DFT results

r2SCAN+rVV10 predicts that an O atom (bonded to N, and to Ga of the surface) of intact adsorbed N2O on bare GaN(10-10) (coverage 1.01 per nm²) has a length of the O–N bond of 1.36 Å, an adsorbate–substrate bond distance d(O–Ga) of 1.87 Å and a vertical position with respect to the top non-H surface atom prior to adsorption of 1.8 Å.